Calculated properties

## alpha-Al$_{2}$O$_{3}$, Ir at an interstitial site (Ir$_\text{i}$), charge -2, spin 1/2, about C1 symmetry, nucleus: Al with 5 O at 1.80 to 2.20 Å, 2.29 Å from the atom with the most spin
HSE06 hybrid DFT results
remark: a lower, rearranged state exists
²⁷Al quadrupolar coupling constant: -15.7 MHz
EFG asymmetry parameter η: 0.36
atomic spin population (Voronoi partitioning): 0.016 electrons
local s-channel spin population (PAW-sphere projection): 0.003 electrons
l = 1 component of the spin population in the atom's PAW sphere: 0.004 electrons
N$_{d}$↑ − N$_{d}$↓ in the atom's PAW sphere: 0.001 electrons

## wurtzite AlN [P6$_{3}$mc, hexagonal], Sc-Si pair (ScAl–SiAl), charge 0, spin 1/2, about C1 symmetry, nucleus: Al with 4 N at 1.87 to 1.94 Å, 2.97 Å from the atom with the most spin
DD-PBE0 on HSE06 geometries results
²⁷Al quadrupolar coupling constant: -3.47 MHz
atomic spin population (Voronoi partitioning): 0.100 electrons